a-InGaZnO (In:Ga:Zn = 4:2:3), O atom (bonded to 1 Ga and 3 Zn; 3.21 Å from the defect) at interstitial H (charge -1; as H on metal; nearest metals In at 1.9 Å, Ga at 2.0 Å, Ga at 2.1 Å, Ga at 2.8 Å and Zn at 3.4 Å)
functional: r2SCAN meta-GGA
remark: such values missed their lab check; a learned potential made the glass; usually not the lowest form at this charge
quadrupole coupling C_Q of ¹⁷O: 2.32 MHz
field-gradient asymmetry η: 0.88

amorphous In-Ga oxide (In:Ga = 1:2), O atom (bonded to 1 In and 2 Ga; 2.72 Å from the defect) at an O vacancy holding one H (charge -1; as H on metal; the missing O was bonded to 4 In; nearest metals In at 2.0 Å, In at 2.1 Å, In at 2.2 Å, In at 2.8 Å and Ga at 3.3 Å)
functional: r2SCAN meta-GGA
remark: such values missed their lab check; a learned potential made the glass; metals trap two of the electrons, and in HSE06 such forms are almost never as stable as charge +1; the sign means little, as η is near 1
quadrupole coupling C_Q of ¹⁷O: -4.42 MHz
field-gradient asymmetry η: 0.96

amorphous In-Ga-Zn oxide (In:Ga:Zn = 5:1:3), O atom (bonded to 3 In and 1 Ga; 3.19 Å from the defect) at interstitial H (charge -1; as H on metal; nearest metals In at 1.8 Å, Ga at 2.0 Å, Ga at 2.6 Å, Zn at 2.8 Å and In at 3.4 Å)
functional: LAK on r²SCAN geometries
remark: such values missed their lab check; a learned potential made the glass; usually not the lowest form at this charge
quadrupole coupling C_Q of ¹⁷O: -3.02 MHz

amorphous InGaZnO4 of low density (4.75 g/cm³), O atom (bonded to 1 Ga and 2 Zn; to 1 In, 1 Ga and 2 Zn without the defect; 2.28 Å from the defect) at interstitial H (charge -1; as a hydroxyl; nearest metals Ga at 2.5 Å, Zn at 2.5 Å, Ga at 2.9 Å, Zn at 2.9 Å and Zn at 3.2 Å)
functional: r2SCAN meta-GGA
remark: such values missed their lab check; a learned potential made the glass; metals trap two of the electrons, and in HSE06 such forms are almost never as stable as charge +1; includes a lasting rearrangement of the glass
quadrupole coupling C_Q of ¹⁷O: 4.65 MHz
field-gradient asymmetry η: 0.55